Calculated properties

DFT (PBEsol) run on CoMn2TiO6 in R3, Sn-on-Mn substitution (site 1 of 2), 1 in 8 (remark: doubtful: the moment doesn't fit the electron count, so bands are partly filled on this k-mesh) finished: net spin magnetic moment per cell = 20.13 μB, highest spin moment of any atom = 3.763 μB
r2SCAN+rVV10 run on Cs2CrHg2Br4 in I4/mmm, Cd-on-Hg substitution, 1 in 8 finished: net spin magnetic moment per cell = 16 μB, highest spin moment of any atom = 3.611 μB
MS0 run on scheelite-type CaMoO4, Hf-on-Ca substitution, 1 in 4 (remark: doubtful: the moment doesn't fit the electron count, so bands are partly filled on this k-mesh) finished: net spin magnetic moment per cell = 0.988 μB, highest spin moment of any atom = 0.723 μB
DFT-LDA run on TaO2F in Imma, neutral Ta vacancy, 32-atom cell (remark: doubtful: the moment doesn't fit the electron count, so bands are partly filled on this k-mesh) finished: net spin magnetic moment per cell = 2.627 μB, highest spin moment of any atom = 0.571 μB
TASK run on stannite-type Cu2CdGeTe4, Y-on-Cd substitution, 1 in 4 (remark: doubtful: the moment doesn't fit the electron count, so bands are partly filled on this k-mesh) finished: net spin magnetic moment per cell = 0.588 μB, highest spin moment of any atom = 0.080 μB
rev-vdW-DF2 run on SiO2 in P2_1/c, Ga-on-Si substitution (site 3 of 4), 1 in 16 finished: net spin magnetic moment per cell = 1 μB, highest spin moment of any atom = 0.305 μB
DFT (PBEsol) run on SnPt2Se6, In-on-Sn substitution in a sheet, 1 in 4 (remark: doubtful) finished: net spin magnetic moment per cell = 0.497 μB, highest spin moment of any atom = 0.035 μB
DFT (PBEsol) run on Mg2AgF5 in Cmcm, neutral O interstitial, 48-atom cell finished: net spin magnetic moment per cell = 1.998 μB, highest spin moment of any atom = 0.940 μB